Calculated properties

Q: What does a mean-field microkinetic model on optB88-vdW//rev-vdW-DF2 (worse than guessing on published processes) give for thermal ALD of TiAl on the Al-terminated (110) face of γ-TiAl with Ti(CH₃)Cl₃ in the first half-cycle and AlH(CH₃)₂ in the second (doses: 10 Pa for 2 s then 100 Pa for 10 s, with 5 s purges) (remark: this model missed its lab check; growth from the precursor alone may be false; the model has no sink for the precursor's carbon, so any that stays limits growth; some by-products' volatility is assumed; saturation is unsure, as dense layers rebuild the surface; the cycles deposit an excess of the co-reactant's metal, with solid C favoured; the co-reactant alone keeps depositing its own metal; the precursor alone deposits more if its residues can form a compound)?
A: The net number of Al atoms deposited per unit area per cycle at 400 °C is 96 atoms/nm² and the net number of Ti atoms deposited per unit area per cycle at 400 °C is 0.00 atoms/nm².

Task: estimate the a mean-field microkinetic model on rev-vdW-DF2 (worse than guessing on published processes) result for thermal ALD of Al3Sc on Al/Sc-terminated Al3Sc(111) from ScCp2Cl, then AlH3(N(CH3)3) (doses: 10 Pa for 2 s then 100 Pa for 10 s, with 5 s purges) (remark: this model missed its lab check; the model has no sink for the precursor's carbon, so any that stays limits growth; some by-products' volatility is assumed; saturation is unsure, as dense layers rebuild the surface; the cycles deposit an excess of the co-reactant's metal, with solid Al4C3 favoured; the co-reactant alone keeps depositing its own metal).
Answer: net number of Al atoms deposited per unit area per cycle at 200 °C 9.1e+06 atoms/nm² and net number of Sc atoms deposited per unit area per cycle at 200 °C 0.00 atoms/nm²

Q: What does a mean-field microkinetic model on RPBE//rev-vdW-DF2 (worse than guessing on published processes) give for Al₃Ti ALD (thermal, substrate: Al-terminated Al₃Ti(110), pulse 1: TiF₄, pulse 2: AlH₃(N(CH₃)₃)) (doses: 10 Pa for 2 s then 100 Pa for 10 s, with 5 s purges) (remark: this model missed its lab check; some by-products' volatility is assumed; saturation is unsure, as dense layers rebuild the surface; the cycles deposit an excess of the co-reactant's metal, off the film's composition; the co-reactant alone keeps depositing its own metal; the outcome rests on a by-product's vapour pressure, which is very unsure)?
A: The net number of Al atoms deposited per unit area per cycle at 200 °C is 1.7e+06 atoms/nm² and the net number of Ti atoms deposited per unit area per cycle at 200 °C is 1.1 atoms/nm².

Task: estimate the a mean-field microkinetic model on RPBE//rev-vdW-DF2 (worse than guessing on published processes) result for thermal ALD of RhAl on Al/Rh-terminated RhAl(110) from [RhCl(PF3)2]2, then Al(CH3)3, then H2 (doses: 10 Pa for 2 s then 100 Pa for 10 s then 100 Pa for 10 s, with 5 s purges) (remark: this model missed its lab check; growth from the precursor alone may be false; self-limited growth, off the film's composition, with solid Rh2P favoured).
Answer: net number of Al atoms deposited per unit area per cycle at 100 °C 0.00 atoms/nm² and net number of Rh atoms deposited per unit area per cycle at 100 °C 0.68 atoms/nm²

Q: What does a mean-field microkinetic model on RPBE//rev-vdW-DF2 (worse than guessing on published processes) give for thermal ALD of CuAl2 on Al-terminated θ-CuAl2(001) from Cu(dmap)2, then AlCl3, then H2 (doses: 10 Pa for 2 s then 100 Pa for 10 s then 100 Pa for 10 s, with 5 s purges, dmap: 1-dimethylamino-2-propoxide) (remark: this model missed its lab check; the precursor already loosens a ligand as it lands; the model has no sink for the precursor's carbon, so any that stays limits growth; saturation is unsure, as dense layers rebuild the surface; no growth of CuAl2; that may be false, as this functional puts deposition too far uphill)?
A: The net number of Al atoms deposited per unit area per cycle at 400 °C is -0.065 atoms/nm² and the net number of Cu atoms deposited per unit area per cycle at 400 °C is -0.031 atoms/nm².

Q: What does a mean-field microkinetic model on RPBE//rev-vdW-DF2 (worse than guessing on published processes) give for thermal ALD of NiAl on Al/Ni-terminated NiAl(110) from Ni(tmeda)Cl2, then AlH(CH3)2 (doses: 10 Pa for 2 s then 100 Pa for 10 s, with 5 s purges, tmeda: tetramethylethylenediamine) (remark: this model missed its lab check; the model has no sink for the precursor's carbon, so any that stays limits growth; the precursor may be bound too weakly, as this method favours another spin; saturation is unsure, as dense layers rebuild the surface; the cycles deposit an excess of the co-reactant's metal, with solid C favoured; the co-reactant alone keeps depositing its own metal)?
A: The net number of Al atoms deposited per unit area per cycle at 400 °C is 5.0 atoms/nm² and the net number of Ni atoms deposited per unit area per cycle at 400 °C is 0.032 atoms/nm².

Q: What does a mean-field microkinetic model on RPBE//rev-vdW-DF2 (worse than guessing on published processes) give for thermal ALD of RuAl on Al-terminated RuAl(100) from Ru(tmm)(CO)3, then Al(CH3CH(CH2)CH3)3 (doses: 10 Pa for 2 s then 100 Pa for 10 s, with 5 s purges, tmm: trimethylenemethane) (remark: this model missed its lab check; growth from the precursor alone may be false; the model has no sink for the precursor's carbon, so any that stays limits growth; no growth of RuAl, with solid C favoured; that may be false, as this functional puts deposition too far uphill)?
A: The net number of Al atoms deposited per unit area per cycle at 200 °C is 0.00 atoms/nm², the net number of Ru atoms deposited per unit area per cycle at 200 °C is 0.00 atoms/nm², the net number of Al atoms deposited per unit area per cycle at 300 °C is 0.00 atoms/nm², the net number of Ru atoms deposited per unit area per cycle at 300 °C is 0.00 atoms/nm², the net number of Al atoms deposited per unit area per cycle at 400 °C is 0.00 atoms/nm² and the net number of Ru atoms deposited per unit area per cycle at 400 °C is 0.00 atoms/nm².

Task: estimate the a mean-field microkinetic model on r2SCAN+rVV10//rev-vdW-DF2 (worse than guessing on published processes) result for thermal ALD of IrAl on Al/Ir-terminated IrAl(110) from Ir(C2H4)2Cp, then Al(N(CH3)2)3, then H2 (doses: 10 Pa for 2 s then 100 Pa for 10 s then 100 Pa for 10 s, with 5 s purges) (remark: this model missed its lab check; the model has no sink for the precursor's carbon, so any that stays limits growth; self-limited growth, with solid AlN favoured).
Answer: net number of Al atoms deposited per unit area per cycle at 200 °C 0.58 atoms/nm², net number of Ir atoms deposited per unit area per cycle at 200 °C 0.58 atoms/nm², net number of Al atoms deposited per unit area per cycle at 300 °C 1.7 atoms/nm² and net number of Ir atoms deposited per unit area per cycle at 300 °C 1.3 atoms/nm²

Q: What does a mean-field microkinetic model on r2SCAN+rVV10//rev-vdW-DF2 (worse than guessing on published processes) give for thermal atomic layer deposition of Al₃Ta from Ta(CH₃)₃Cl₂, followed by Al(CH₃)₃ and then H₂, on the Al-terminated Al₃Ta(110) surface (doses: 10 Pa for 2 s then 100 Pa for 10 s then 100 Pa for 10 s, with 5 s purges) (remark: this model missed its lab check; growth from the precursor alone may be false; the model has no sink for the precursor's carbon, so any that stays limits growth; saturation is unsure, as dense layers rebuild the surface; no growth of Al3Ta, with solid TaC favoured; that may be false, as this functional puts deposition too far uphill; not yet steady)?
A: The net number of Al atoms deposited per unit area per cycle at 200 °C is 0.023 atoms/nm² and the net number of Ta atoms deposited per unit area per cycle at 200 °C is 0.00 atoms/nm².

Q: What does a mean-field microkinetic model on r2SCAN+rVV10//rev-vdW-DF2 (worse than guessing on published processes) give for thermal ALD of CoAl on Al/Co-terminated CoAl(110) from CoCp2, then Al(CH3)2Cl, then H2 (doses: 10 Pa for 2 s then 100 Pa for 10 s then 100 Pa for 10 s, with 5 s purges) (remark: this model missed its lab check; the model has no sink for the precursor's carbon, so any that stays limits growth; the slab's lower magnetic state isn't used; no growth of CoAl; that may be false, as this functional puts deposition too far uphill; not yet steady)?
A: The net number of Al atoms deposited per unit area per cycle at 100 °C is 0.025 atoms/nm², the net number of Co atoms deposited per unit area per cycle at 100 °C is 0.00 atoms/nm², the net number of Al atoms deposited per unit area per cycle at 200 °C is 0.00 atoms/nm² and the net number of Co atoms deposited per unit area per cycle at 200 °C is 0.00 atoms/nm².